Simulation summary

According to r2SCAN meta-GGA, O_i in an a-Al2O3 stack with TiN(001) electrodes on both sides (2.0 Å from the terminating plane of the electrode at interface 2, density per area 8.6×10¹³ cm⁻²) (remark: one site in one model; includes a wider rearrangement of the stack; not checked against measurements) has a formation energy at the electrode's Fermi level (against O2 molecules) of -4.40 eV.
At the LAK level, Al on Mo's site in a stack of monoclinic HfO2(010) between Mo(110) electrodes with 5.6 more O per nm² (at interface 1 in the electrode's terminating plane, bound to 9 Mo + 2 O, defect density 9.4×10¹³ per cm²) (remark: one site in one model; not checked against measurements) shows a formation energy at the electrode's Fermi level (against fcc Al and bcc Mo) of -1.12 eV.